Computed values

DFT (r2SCAN) run on nickel carbodiimide [P63/mmc] finished: magnetic moment per atom = 0.0 μB per atom
r²SCAN+U run on NaNiZr2F11 [C2/m] finished: magnetic moment per atom = 0.0 μB per atom
DFT (r2SCAN) run on zircon-type EuCrO4 finished: magnetic moment per atom = 1.2 μB per atom
r²SCAN+U run on Ag3NiF7 [C2/m] finished: magnetic moment per atom = 0.0 μB per atom